Simulation summary

1. Ir3Si7 (#229), neutral silicon-site vacancy (next to 4 Ir), calculated in a cell of 40 atoms: hybrid DFT (HSE06) calculated max. energy gap near EF 0.291 eV, calculated electronic gap between occupied and empty levels 0.000 eV
2. RuCuAl4(1 0 1) surface (#125), 11.7 Å slab: DFT (PBEsol) electronic density of states near the Fermi level (within about 0.2 eV) 0.443 states/eV per atom
3. Ba2AgB2O6 (#12): vdW-DF-cx electronic density of states near the Fermi level (within about 0.4 eV) 0.120 states/eV per atom
4. Ba2Pd6CuP(10-10) surface (#166), 7.8 Å slab: DFT (r2SCAN) ⟨dNN⟩ 2.514 Å, slab thickness d between the centres of the outermost atoms 7.077 Å, shortest interatomic distance 2.228 Å